1. AgAu5Zn4 (C2/m): LDA (remark: doubtful: it includes the strain energy of another functional's geometry) energy of mixing ΔE_mix (reference states: Au3Zn2 and Ag3Zn2, both in space group Immm) 0.382 meV atom⁻¹